Calculated properties

A sheet of Hf3Zr2S2Se8 in Cm (1 layer) was studied in HSE06+D3(BJ) (remark: doubtful), where its me* equals 0.42 m0.
Within DFT-r2SCAN, sulfur on the nitrogen site (site 2 of 4) in In3N2P in No. 1 (substituted fraction x = 1/16) is found to have a unit cell dimension a of 3.777 Å, a lattice constant b of 6.203 Å, a unit-cell edge length c of 9.957 Å, an average of the 4 shortest interatomic distances from the doping site of 2.565 Å and a relative change in volume per atom of 2.530 %.
Cl substituting for Te in Hg3Se2Te in Cc (1 in 6) was studied in r²SCAN+D4, where its calculated ε(lowest unoccupied) − ε(highest occupied) equals 0.000 eV.
Within SOGGA, the (100) BiInAg surface in No. 71 (8.3 Å thick film) (remark: doubtful) is found to have a DOS near EF (about ±0.2 eV) of 0.438 states/eV per atom.
Within DFT-PBEsol, the (110) PdMnNb2 surface in No. 123 (8.1 Å thick film) is found to have an E_vac − EF of 4.35 eV.
Within DFT-r2SCAN, a (11-20) slab of ZnAgPdBa (about 9 Å thick, with magnesium in place of the outermost silver) (remark: doubtful) is found to have a DOS near EF (about ±0.2 eV) of 0.482 states/eV per atom.
Ta2Ba2O7 in No. 63 was studied in N12-SX, where its calculated widest band gap in the vicinity of the Fermi level equals 4.551 eV and its calculated ε(lowest unoccupied) − ε(highest occupied) equals 4.551 eV.
Within PET-MAD-S 1.6 (machine-learned potential), B4AlSbP2As2 in No. 44 (remark: doubtful: the cell and its end members may not have kept one structure) is found to have a ΔE_mix vs. Imm2 B4AlP3As2 and Imm2 B4AlSb3As2 of 22.20 meV atom⁻¹.